{"formula": "Nb at the fcc Rh Σ5 (310)[001] symmetric tilt GB", "case": "substituting for Rh 1.8 Å from the boundary plane, one solute atom per 0.91 nm²", "xc": "r²SCAN", "remark": "this method missed its lab check", "segregation energy ΔE_seg from a bulk Rh substitutional site (negative if bound) [eV]": 0.07}
{"formula": "interfacial Mo in the Rh(111)/Ta-TaN(0001) coincidence interface (Ta-terminated TaN, WC structure type)", "case": "one solute atom per 1.00 nm², matched at 16:13 surface cells, rotated by 13.9°, TaN strained by 1.5% and 1.5%", "xc": "PBEsol", "remark": "not checked against measurements; an idealized interface, with no sites tried inside the TaN", "ΔE_seg for the most stable segregation site, bulk Rh substitutional reference (negative = attractive) [eV]": 0.15}